Simulation summary

Task: estimate the DFT (PBEsol) result for a neutral In-on-Al antisite defect (site 1 of 3) in ordered Al$_{0.75}$In$_{0.25}$P$_{0.5}$Sb$_{0.5}$ (No. 1) (pure-element reservoirs, 32-atom supercell) (remark: doubtful: it includes the strain energy of another functional's geometry).
Answer: E$_{form}$ 0.43 eV

Task: estimate the DFT (PBE) result for a neutral Bi vacancy in NaLaBiI (P4/mmm) (32-atom cell, from the pure elements) (remark: doubtful).
Answer: E$_{form}$ 3.02 eV

Q: What does DFT (PBEsol) give for a neutral S vacancy (site 2 of 2) in rhombohedral MoS$_{2}$ (in-plane strain: +1.5% biaxial, plane: (0001), cell size: 36 atoms, μ_Mo at the Mo-rich limit) (remark: doubtful: it includes the strain energy of another functional's geometry)?
A: The E$_{form}$ is 1.72 eV.

Task: estimate the LAK result for a neutral interstitial Li atom in rock-salt YN (32-atom cell, Y-rich growth conditions) (remark: doubtful: it includes the strain energy of another functional's geometry).
Answer: E$_{form}$ 2.56 eV

Task: estimate the PET-OMat-S (machine-learned potential) result for a neutral Sb vacancy (site 2 of 2) in a sheet of GeSb$_{2}$Te$_{4}$ (pure-element reservoirs, 28-atom supercell).
Answer: E$_{form}$ 0.95 eV

Task: estimate the DFT-LDA result for a neutral N vacancy (site 1 of 2) in TiMoN (No. 157) (pure-element reservoirs, 27-atom supercell) (remark: doubtful: it includes the strain energy of another functional's geometry).
Answer: E$_{form}$ 4.41 eV

Q: What does DFT (PBE) give for a neutral Sr-on-Mg antisite defect in double perovskite Sr$_{2}$MgMoO$_{6}$ (No. 87) (pure-element reservoirs, 40-atom supercell) (remark: doubtful)?
A: The E$_{form}$ is 2.35 eV.

Q: What does DFT (PBE) give for a neutral Ta-on-Li antisite in ferroelectric LiTaO3 (R3c) (40-atom cell, from the pure elements)?
A: The E$_{form}$ is 4.04 eV.

Q: What does r2SCAN meta-GGA give for a neutral Ta vacancy (next to 6 N) in Ta2Nb2CN3 (P3m1) (32-atom cell, from the pure elements)?
A: The E$_{form}$ is 3.70 eV.

Q: What does r2SCAN meta-GGA give for a neutral interstitial H atom in ordered SrIn$_{0.5}$Al$_{3.5}$ (No. 5) (pure-element reservoirs, 30-atom supercell)?
A: The E$_{form}$ is 0.36 eV.

Q: What does PET-OMAD-S (machine-learned potential) give for a neutral monovacancy in bcc W (pure-element reservoirs, 32-atom supercell)?
A: The E$_{form}$ is 3.48 eV.
Measurements on W (bcc, Im-3m) find a vacancy formation energy of 3.6 eV (quenching).

Task: estimate the SCAN result for a neutral Al-on-P antisite defect (site 1 of 4) in ordered In$_{0.8}$Al$_{0.2}$As$_{0.2}$P$_{0.8}$ (No. 8) (pure-element reservoirs, 30-atom supercell) (remark: doubtful: it includes the strain energy of another functional's geometry).
Answer: E$_{form}$ 3.37 eV

Task: estimate the DFT (PBEsol) result for a neutral Si-on-Sn antisite (site 1 of 2) in SnGeSiN4 (Pm) (28-atom cell, from the pure elements).
Answer: E$_{form}$ -3.96 eV

Q: What does PW91 give for a neutral Zn vacancy in Mg3Zn2O5 (R-3m) (40-atom cell, from the pure elements) (remark: doubtful: it includes the strain energy of another functional's geometry)?
A: The E$_{form}$ is 5.05 eV.

Q: What does MACE-MPA-0+D3(BJ) (machine-learned potential) give for a neutral O interstitial in α-Bi2SeO5 (Aem2) (32-atom cell, from the pure elements)?
A: The E$_{form}$ is -0.61 eV.

Q: What does DFT (PBEsol) give for a neutral native Pd interstitial in Y$_{2}$Pd$_{2}$Pb (No. 127) (pure-element reservoirs, 30-atom supercell)?
A: The E$_{form}$ is 0.63 eV.

Q: What does r2SCAN meta-GGA give for a neutral Sn-on-Cd antisite defect in CdSnSi$_{2}$O$_{6}$ (No. 15) (pure-element reservoirs, 40-atom supercell)?
A: The E$_{form}$ is 0.99 eV.

Task: estimate the SevenNet-0 (machine-learned potential) result for a neutral native Ca interstitial in CaAg (No. 63) (24-atom cell, Ca-rich growth conditions).
Answer: E$_{form}$ 1.68 eV

Q: What does vdW-DF-cx give for a neutral O vacancy (site 2 of 2) in Li$_{4}$TiO$_{4}$ (No. 63) (pure-element reservoirs, 36-atom supercell) (remark: doubtful: it includes the strain energy of another functional's geometry)?
A: The E$_{form}$ is 6.57 eV.

Task: estimate the DFT (PBE) result for a neutral Si-on-Fe antisite defect in ε-FeSi (No. 198) (32-atom cell, Fe-rich growth conditions) (remark: doubtful: it includes the strain energy of another functional's geometry).
Answer: E$_{form}$ 2.80 eV

Task: estimate the r2SCAN meta-GGA result for a neutral interstitial H atom in rhombohedral MoB$_{2}$ (24-atom cell, Mo-rich growth conditions).
Answer: E$_{form}$ 1.06 eV

Task: estimate the PET-OMat-S (machine-learned potential) result for a neutral Mn vacancy in MnFePtNi (No. 99) (pure-element reservoirs, 32-atom supercell).
Answer: E$_{form}$ 1.32 eV

Task: estimate the r2SCAN+rVV10 result for a neutral Si-on-Ge antisite defect in ordered NiGe$_{0.25}$Si$_{0.75}$ (No. 6) (pure-element reservoirs, 32-atom supercell) (remark: doubtful: it includes the strain energy of another functional's geometry).
Answer: E$_{form}$ -0.35 eV

Task: estimate the PET-OMat-S (machine-learned potential) result for a neutral Pd-on-In antisite defect in Pd$_{2}$InSb (No. 123) (pure-element reservoirs, 32-atom supercell).
Answer: E$_{form}$ -0.23 eV

Task: estimate the r2SCAN+rVV10 result for a neutral Se vacancy (site 1 of 4) in TaMoSe$_{4}$ (No. 8) (pure-element reservoirs, 36-atom supercell).
Answer: E$_{form}$ 2.98 eV

Task: estimate the DFT (PBE) result for a neutral Mg-on-Cd antisite defect in ordered Mg$_{0.5}$Cd$_{0.5}$F$_{2}$ (No. 123) (pure-element reservoirs, 24-atom supercell).
Answer: E$_{form}$ -3.50 eV

Task: estimate the PBE+D3(BJ) result for a neutral S vacancy (next to 3 Ta) in TaMoS$_{4}$ (No. 187) (pure-element reservoirs, 24-atom supercell).
Answer: E$_{form}$ 3.15 eV

Task: estimate the PBE+D3(BJ) result for a neutral Ga vacancy (next to 1 Ga and 3 Te) in ordered GaTe$_{0.5}$Se$_{0.5}$ (No. 187) (pure-element reservoirs, 32-atom supercell).
Answer: E$_{form}$ 1.71 eV

Q: What does PBE+D3(BJ) give for a neutral Hf vacancy (site 3 of 3) in Hf3SSe5 (P3m1) (63-atom cell, from the pure elements) (remark: doubtful)?
A: The E$_{form}$ is 6.94 eV.

Task: estimate the r2SCAN+rVV10 result for a neutral B vacancy in AlB2-type MgB$_{2}$ (24-atom cell, B-rich growth conditions) (remark: doubtful: it includes the strain energy of another functional's geometry).
Answer: E$_{form}$ 2.01 eV

Task: estimate the DFT (PBEsol) result for a neutral interstitial Cu atom in NaSbTe$_{2}$ (No. 166) (pure-element reservoirs, 28-atom supercell).
Answer: E$_{form}$ 1.14 eV

Task: estimate the MACE-MPA-0+D3(BJ) (machine-learned potential) result for a neutral I vacancy in Rb2PtI6 (Fm-3m) (36-atom cell, from the pure elements).
Answer: E$_{form}$ 1.53 eV